DFT results

- CaTiGeO5 (space group C2/c): DFT-r2SCAN crystal density 4.13 g cm⁻³, energy above the convex hull of competing phases -16 meV atom⁻¹, cohesive energy 5.97 eV/atom
- MgPd8Zn2 (space group C2/m): DFT-r2SCAN crystal density 10.32 g cm⁻³, energy above the convex hull of competing phases 18 meV atom⁻¹, cohesive energy 3.83 eV/atom, D(E_F) 0.45 per eV per atom
- Mn5Zn2Si (space group I4/mmm): DFT-r2SCAN crystal density 7.01 g cm⁻³, energy above the convex hull of competing phases 64 meV atom⁻¹, cohesive energy 3.10 eV/atom, D(E_F) 0.62 per eV per atom
- SrErAuTe3 (space group Cmcm): r2SCAN+rVV10 crystal density 7.78 g cm⁻³, energy above the convex hull of competing phases 19 meV atom⁻¹
- Dy2RuCd2 (space group I4/mmm): DFT-r2SCAN crystal density 9.65 g cm⁻³, energy above the convex hull of competing phases 10 meV atom⁻¹, D(E_F) 0.43 per eV per atom
- Ta5Ga2Si (space group I4/mcm): DFT-r2SCAN crystal density 13.62 g cm⁻³, energy above the convex hull of competing phases 33 meV atom⁻¹, cohesive energy 6.70 eV/atom, D(E_F) 0.40 per eV per atom
- CaNi2Zn3 (space group P6/mmm): r2SCAN+rVV10 crystal density 6.45 g cm⁻³, energy above the convex hull of competing phases 19 meV atom⁻¹, cohesive energy 3.13 eV/atom, D(E_F) 0.46 per eV per atom
- CaNi4B (space group P6/mmm): DFT-r2SCAN crystal density 6.48 g cm⁻³, energy above the convex hull of competing phases -6 meV atom⁻¹, cohesive energy 4.76 eV/atom, D(E_F) 0.52 per eV per atom